First-principles data

- Ni2InRuO6 in R3: r²SCAN+U maximum on-site magnetic moment 1.65 μB, saturation magnetisation μ_0M_s 0.11 T, FM stabilisation energy against the most favourable competing order -89 meV per magnetic atom
- orthorhombic Mo₂S₅ in Cmcm, orthorhombic: r²SCAN+rVV10 maximum on-site magnetic moment 0.61 μB, saturation magnetisation μ_0M_s 0.00 T, magnitude of the spin polarisation P at the Fermi energy 0.00 %, FM stabilisation energy against the most favourable competing order -26 meV per magnetic atom
- orthorhombic Ca₂RhO₅ (010) surface in Pna2₁, orthorhombic: DFT-r2SCAN E_surf 0.7 J m⁻²
- cubic K₃SbTe₄ in I-43m, cubic: r²SCAN+rVV10 shear modulus μ 4.8 GPa, Young's modulus E 13 GPa
- rhombohedral Zr₂TiAs₄ in R-3m, rhombohedral, spin polarisation off: r²SCAN+rVV10 mass density 6.01 g/cm^3, cohesive energy 5.03 eV per atom, density of states at the Fermi energy 0.235 per eV per atom
- SrNdCrRuO6 in P21, (001) surface: DFT-r2SCAN E_surf 1.4 J m⁻²
- Mg3AgSb3 in P3m1: r²SCAN+rVV10 mass density 5.20 g/cm^3, energy above the lowest-energy combination of other phases 29 meV/atom, cohesive energy 2.75 eV per atom, density of states at the Fermi energy 0.10 per eV per atom
- TiVMn2 in Fm-3m, double counting: fixed, bands: pbesol, kelvin: 600: PBEsol+DMFT at 600 K with a fixed double counting, paramagnetic DMFT-calculated electronic gap of the paramagnet 0.0 eV, DMFT mass enhancement 1/Z 1.36, electronic specific heat coefficient γ per formula unit from dynamical mean-field theory 10.0 mJ/(mol K²), largest long-lived local moment of the paramagnet along a single axis from dynamical mean-field theory 0.28 μB, highest DMFT-calculated instantaneous local moment along the quantization axis 1.97 μB
- rhombohedral Ni₉Ge in R-3m, rhombohedral: DFT-r2SCAN shear modulus μ 97 GPa, Young's modulus E 254 GPa
- Ni2Pd16B3 in C2/m, (110) surface: DFT-r2SCAN E_surf 1.6 J m⁻²
- orthorhombic Mn₃Pd₄In (410) surface in Pmma, orthorhombic: DFT-r2SCAN vacuum work function 4.5 eV
- tetragonal Fe₆CoRh₂ in I4/mmm, tetragonal, double counting: fixed, bands: r2scan, kelvin: 600: r²SCAN+DMFT at 600 K with a fixed double counting, paramagnetic DMFT-calculated electronic gap of the paramagnet 0.0 eV, largest long-lived local moment of the paramagnet along a single axis from dynamical mean-field theory 2.40 μB, highest DMFT-calculated instantaneous local moment along the quantization axis 2.69 μB